{"compound": "RuGaO4", "space_group": "I4_1md", "method": "r2SCAN+rVV10", "magnetic moment [μB per atom]": 0.00}
{"compound": "CrLaOSe", "space_group": "P4/nmm", "method": "r²SCAN", "magnetic moment [μB per atom]": 0.00}
{"compound": "AlAgLa2", "space_group": "Fm-3m", "method": "r²SCAN", "remark": "the magnetic order is undecided", "magnetic moment [μB per atom]": 0.09}
{"compound": "Sr2AsF", "space_group": "P3m1", "method": "r²SCAN", "magnetic moment [μB per atom]": 0.00}